{"formula": "ferroelectric LiTaO3", "sg": "R3c", "case": "Cl on O's site", "xc": "DD-RSH-CAM", "remark": "a further charge may be stable; this method missed its lab check", "most positive stable charge state [e]": 1, "lowest stable net charge [e]": 0.00}